DFT results

When the reaction O-H* + RuCp2 → O-Ru(C5H5)* + CpH (RuCp2 = bis(cyclopentadienyl)ruthenium) at a full inhibitor layer of (dimethylamino)trimethylsilane (bound by SiMe3(NMe2) + H* → SiC3H9* + C2H7N; 2.8 per nm²) on a-SiO₂ (4.1 OH/nm²) (in-plane cell area 1.45 nm²) is calculated with r2SCAN+rVV10 (remark: one patch of a glass that a learned potential made; the slab has a lower form), the reacting H-C distance at the transition state is 1.31 Å, the reacting Ru-O distance at the transition state is 2.10 Å, the reacting O-H distance at the transition state is 1.30 Å, the reacting Ru-C distance at the transition state (shortest of 5) is 2.28 Å and the reacting Ru-C distance at the transition state (longest of 5) is 3.13 Å.
We ran LAK on r2SCAN geometries on an O vacancy (charge +1; the missing O was bonded to 1 In and 2 Ga; nearest metals Ga at 1.7 Å, In at 2.7 Å, Ga at 2.9 Å, Ga at 3.0 Å and Zn at 3.1 Å) in amorphous In-Ga-Zn oxide (In:Ga:Zn = 1:2:1) (remark: not checked against measurements; a learned potential made the glass; this form is never the stable one in HSE06) and found that its standard deviation of the whole ESR pattern from In, Ga and H hyperfine splittings is 148.4 mT, its standard deviation of the whole ESR pattern from In, Ga and H hyperfine splittings (without the nucleus that adds most) is 5.4 mT and its participation ratio of the spin (as a share of a cell of about 170 atoms) is 0.022.
We ran HSE on tetragonal Sn₆Ru₄Y (I4̄2m, #121) (at the r2SCAN equilibrium geometry) and found that its product ρλ of resistivity and mean free path (constant mean free path, along a) is 42.2 ×10⁻¹⁶ Ω m², its product ρλ of resistivity and mean free path (constant mean free path, along c) is 37.9 ×10⁻¹⁶ Ω m² and its product ρλ of resistivity and mean free path (constant mean free path, from the conductivity's mean over directions) is 40.7 ×10⁻¹⁶ Ω m².
We ran r²SCAN on a bromine-for-nitrogen substitution (Br(N)) in anosovite-type Ta₃N₅ (occupying 8f with 3 Ta neighbours at an average 2.01 Å) and found that its Bader charge of the Br atom (defect charge +2) is -0.57 e.
When polar orthorhombic (Pca21) Hf₀.₅Zr₀.₅O₂ with Y on 6.25% of the cation sites and compensating vacancies on 1.56% of the O sites ((111) film, +3% biaxial strain, Hf₁₅Zr₁₅Y₂O₆₃ SQS cell, homogeneous polarization switching via Pbcm with O crossing the cation planes) is calculated with r²SCAN (remark: not checked against measurements), the switching barrier is 181.5 meV per formula unit, the energy of the reversed state relative to the start, with the dopants left in place is -5.1 meV per formula unit and the spontaneous polarization (half the charge switched along c) is 76.6 μC/cm².
When L12 Al₃Sc Σ5 (310)[001] STGB containing Cu substituted for Al (GB solute coverage = 0.95 atoms nm⁻²) is calculated with r²SCAN (remark: not checked against measurements), the segregation energy from the same sort of site in bulk Al3Sc (negative if bound) (most stable site) is -0.71 eV.
We ran PBEsol (partly with r2SCAN force constants) + T-matrix and Boltzmann transport on Sn on Si's site in β-Si3N4 (P63/m) (charge -2, Sn relaxed off the site, like an interstitial beside a vacancy, no free-carrier scattering, 1e20 defects/cm³, averaged over directions) (remark: the same calculation in r2SCAN missed its lab check on dopants that give free carriers; the defect's scattering is probably a little low; this method makes the pure crystal's conductivity far too high) and found that its lattice thermal conductivity at 300 K (with only the defect's force-constant change) is 74.7 W/(m K).
When the gas-phase reaction TaBr5 + H2S → TaBr4(SH) + HBr is calculated with ωB97M-V//PBE0-D3(BJ) (remark: not checked against measurements; the barrier from the reactants' complex may be much higher), the activation enthalpy at 298 K (one step, from separated reactants) is 27.9 kJ/mol, the Gibbs energy of activation at 298 K and 1 bar (one step, from separated reactants) is 73 kJ/mol, the Gibbs energy of activation at 500 K and 1 bar (one step, from separated reactants) is 105 kJ/mol and the Gibbs energy of activation at 700 K and 1 bar (one step, from separated reactants) is 135 kJ/mol.
When a Si dangling bond backed by two C and one N near the nitrided SiO2/4H-SiC(11-20) interface (0.7 Å on the 4H-SiC side of interface 2) is calculated with HSE (remark: one site in one model; this method failed its lab check), the effective correlation energy U (charge 0) is 1.36 eV.
We ran HSE on an osmium-for-zirconium substitution (Os(Zr)) in monoclinic ZrO₂ (P2₁/c, #14) (overall spin moment 1 μB when the defect charge is -3, 0 μB when it is -4, metastable arrangement when it is -4) (remark: one charge is never the lowest (negative U); it has rearranged away from the named sites; such barriers missed their lab check, and real ones can be far lower) and found that its classical capture barrier from the configuration-coordinate curves (electron capture at charge -3) is 0.13 eV and its Marcus capture barrier (electron capture at charge -3) is 0.13 eV.
When H at an interstitial site in low-density amorphous InGaZnO₄, ρ = 5.53 g cm⁻³ is calculated with DD-PBE0 (remark: a learned potential made the glass; the activation energy is too high, to judge by measurements), the standard deviation over samples of the long-range migration barrier from the deepest site (charge +1) is 0.13 eV.
When Ir(CH3CH(CH2)CH3)(CO)3 adsorbed on Al/Ir-terminated IrAl(110) is calculated with rev-vdW-DF2, the net Bader charge on the adsorbate is -0.86 e, the work function change on adsorption (one adsorbate per 1.79 nm²) is -0.05 eV and the highest harmonic wavenumber of the adsorbate is 3000 cm-1.